At the DFT-HSE06 level, the Te–Te complex (Te_{Si}–Te_{Si}) in Si (net spin 0 μB at charge +2 and 1 μB at charge +1) (remark: it has rearranged away from the named sites; such values missed their lab check) shows an emission width at 0 K (electron capture at charge +2) of 0.05 eV and an emission width at 0 K (hole capture at charge +1) of 0.06 eV. At the DFT-HSE06 level, the W–H complex (W_{Hf}–H_{i}) in Hf1 O4 Zr1 [Pc, #7] (net spin 0 μB at charge +3 and 1 μB at charge +2) (remark: the pair isn't bound at some charges; the host also self-traps holes; such values missed their lab check) shows an emission width at 0 K (hole capture at charge +2) of 0.52 eV. At the DD-r²SCAN level, Ca on Hf's site next to interstitial F in monoclinic HfO2 [P21/c] (net spin 1 μB at charge -2 and 0 μB at charge -3, in a metastable form at charge -2) (remark: one charge is never the lowest (negative U); the host also self-traps holes; such values missed their lab check) shows an emission width at 0 K (hole capture at charge -3) of 0.52 eV. According to DFT-HSE06, the O–vacancy complex (O_{N}–Va_{N}) in Ga1 N1 (net spin 1 μB at charge +1 and 0 μB at charge 0) (remark: such values missed their lab check) has an emission width at 0 K (hole capture at charge 0) of 0.40 eV.